silicon-I, single vacancy complexed with a substitutional Se impurity (V_Si–Se_Si), charge -1, spin 1/2, about Cs symmetry, nucleus: Si with 4 Si at 2.37 to 2.43 Å, 2.43 Å from the atom with the most spin, mean of 2 alike by PBEsol on HSE06 geometries (remark: not a gapped ground state in this method; sensitive to the k-mesh; rough, as it's sensitive to the k-mesh; the isotropic part lacks core polarization) → isotropic ²⁹Si hyperfine coupling a -23.3 MHz, axial ²⁹Si hyperfine coupling b (A∥ = a + 2b) -3.52 MHz